DFT results

Compound, Case, Functional, Remark, Result
reconstructed clean monoclinic HfO2(001) after O → 2 Br replacement at a density of 2.8 per nm², "recoil ejection of HfBr from the surface, HfBr given 15.04 eV along the outward surface normal as one unit, bound to the surface by 3 Hf-O and 1 Hf-Br bonds, Hf 2.47 Å beneath the top atom, 1.06 nm² cell, T = 0 K, one MD run", r2SCAN molecular dynamics, "may be off, as the trajectory didn't conserve energy well", angle of its flight from the normal (as the HfBr2O comes clear) 34 degrees; kinetic energy of its lateral motion (as the HfBr2O comes clear) 0.56 eV; kinetic energy of its rotation and vibration (as the HfBr2O comes clear) 0.96 eV; kinetic energy of the slab (as the HfBr2O comes clear) 1.81 eV; largest displacement in the slab (as the HfBr2O comes clear) 0.68 Å
"reconstructed a-SiO2 surface with OH, further modified with 4.1 HCl per nm²", "recoil ejection of SiCl2 from the surface, 24.4 eV center-of-mass recoil of SiCl2 along the outward normal, with its Si atom 2.29 Å below the highest atom and 2 Si-O bonds to the substrate, cell area 1.45 nm², T = 0 K, one trajectory", r2SCAN molecular dynamics, a learned potential made the glass, angle of its flight from the normal (as the SiO comes clear) 10 degrees; kinetic energy of its lateral motion (as the SiO comes clear) 0.01 eV; kinetic energy of its rotation and vibration (as the SiO comes clear) 0.34 eV; kinetic energy of the slab (as the SiO comes clear) 2.51 eV; largest displacement in the slab (as the SiO comes clear) 0.76 Å